DFT results

Calculations on TaNiGe (tantalum nickel germanide) in Pnma with r²SCAN+rVV10 yield a formation energy of -0.5 eV/atom.
Calculations on the (130) surface of CuHg2Te3 in Imm2 with r²SCAN+rVV10 yield a surface energy of 0.4 J/m2.
With r²SCAN, we obtain for CdZn4S5 (cadmium zinc sulfide) in P3m1 a lattice thermal conductivity in its best direction at 300 K by the Boltzmann equation in r2SCAN of 13.09 W/(m K).
Calculations on Ti2CuSb3 (titanium copper antimonide) in P-4m2 with GGA-PBEsol yield a shear modulus of 58 GPa and a Young's modulus of 146 GPa.
Calculations on GaHgSbTe in R3m with r²SCAN (remark: without scattering by electrons) yield a lattice thermal conductivity along a at 300 K by the Boltzmann equation in r2SCAN of 2.39 W/(m K), a lattice thermal conductivity along b at 300 K by the Boltzmann equation in r2SCAN of 2.39 W/(m K), a lattice thermal conductivity along c at 300 K by the Boltzmann equation in r2SCAN of 1.44 W/(m K), a mean lattice thermal conductivity with one isotope of each element at 300 K by the Boltzmann equation in r2SCAN of 2.09 W/(m K) and a lattice thermal conductivity in its best direction at 300 K by the Boltzmann equation in r2SCAN of 2.39 W/(m K).
Calculations on Sc4Se3S in R-3m with r²SCAN yield a volume of 20 Å³/atom.
With r²SCAN+rVV10, we obtain for the (0001) surface of InGeTe in R-3m a surface energy of 0.1 J/m2.
With r²SCAN+rVV10, we obtain for the Ti-Ta-Co compound Ti2TaCo in P4/mmm a plasma frequency along a of 4.71 eV, a plasma frequency along b of 4.71 eV, a plasma frequency along c of 3.00 eV and a highest plasma frequency of any direction of 4.71 eV.
With AMSET without the carriers' screening of phonons (r²SCAN's bands fitted to HSE06's, with spin-orbit coupling), we obtain for the Sr-Ca-Sn compound SrCaSn in Pnma (temperature: 300, bands: hse06, carriers: electrons, doping: 19) a mobility of electrons at 300 K by AMSET of 158 cm²/(V s), a mobility of electrons at 300 K by AMSET along the second-best axis of 62 cm²/(V s), a share of polar phonons in the pure crystal's scattering of electrons at 300 K of 98 %, a rate at which polar phonons scatter electrons in the pure crystal at 300 K of 44.1 per ps, a mobility with 10¹⁹ electrons per cm³ at 300 K by AMSET of 128 cm²/(V s) and a conductivity with 10¹⁹ electrons per cm³ at 300 K by AMSET of 205 S/cm.
Calculations on Ho2O2(SO4) (holmium oxysulfate) in C2/c with r²SCAN+rVV10 (remark: 4f moments left out) yield a magnetic moment of 0.0 μB/atom.
Calculations on La2HfO5 (lanthanum hafnium oxide) in Pnma with HSE yield a formation energy of -3.6 eV/atom.
With r²SCAN, we obtain for CuIn2Se4 (copper indium selenide) in I-4 a formation energy of -0.5 eV/atom.
With HSE, we obtain for K2S2 (dipotassium disulfide) in P-62m a theoretical least direct gap of 2.95 eV.
With r²SCAN+rVV10, we obtain for CaV2O6 (calcium metavanadate) in C2/m a shear modulus of 28 GPa and a Young's modulus of 67 GPa.
With r²SCAN+rVV10, averaged at 300 K, we obtain for Zn2TeS in P-4m2 a mean hole mass of 0.45 mₑ.
Calculations on the Zr-Mo-Pd compound Zr2MoPd in P4/mmm with r²SCAN yield a theoretical band gap of 0.0 eV.